First-principles data

[r2SCAN] non-crystalline InGaZnO₄, Ga atom (bonded to 4 O; 3.91 Å from the defect) at an O vacancy (charge 0; the missing O was bonded to 3 In and 1 Ga; nearest metals In at 1.7 Å, In at 2.2 Å, Ga at 2.2 Å, In at 2.3 Å and Ga at 3.5 Å) (remark: such values missed their lab check; a learned potential made the glass; it may ionize in a larger cell): ⁷¹Ga quadrupole coupling constant (C_Q) = 19.6 MHz, quadrupole asymmetry parameter η = 0.62